The neutral Ba vacancy (6-fold site) in Ba3NiN2O (space group #123) (28 atoms per supercell) was studied in LC-ωPBE, where its net spin moment of the cell equals 6 μB and its largest spin moment on one atom equals 1.257 μB.